Simulation summary

With TASK, we obtain for Si on C's site near the interface of SiO2 on the polar faces of 4H-SiC (3.8 Å into the 4H-SiC from interface 1, the Si face, (0001), of 4H-SiC against SiO2, at a site bonded to 4 Si) (remark: one site in one model; one charge is only metastable; the same calculation in HSE06 missed its lab check) a trap energy E_T − E_V for the +2/+1 transition, with E_V of 4H-SiC of -0.40 eV.